First-principles data

Crystal, Space group, Case, Method, Lowest Γ-point phonon frequency excluding acoustic modes (imaginary reported as negative) [cm-1]
YC, #166, constrained to the YB lattice, r2SCAN, -478.3